Calculated properties

formula	space group	case	method	electronic density of states near the Fermi level (within about 0.4 eV) [states/eV per atom]
intermetallic Pd6AuIn8	R-3	-	HSE06	0.314
scandium aluminum nitride Sc4AlN3	P6_3/mmc	Ga_Al, with 16.7% gallium	PBEsol	0.279
epsilon-Ti2N	-	Cd_Ti, 1-in-16 replacement	PBEsol	0.565
intermetallic CrAl	P4/nmm	-	r²SCAN	0.499
intermetallic Pd3Au	I4/mmm	neutral Au_Pd (site 2 of 2), 32-site supercell	PBEsol	1.415
intermetallic Ti4Nb3Pt2	P-3m1	neutral V_Nb (14-fold site), 36-site supercell	r²SCAN	0.759
HfTaNbC3	P3m1	-	HSEsol	0.325
NiAs-type TiS	-	Cl_S, 1-in-18 replacement	PBEsol	0.568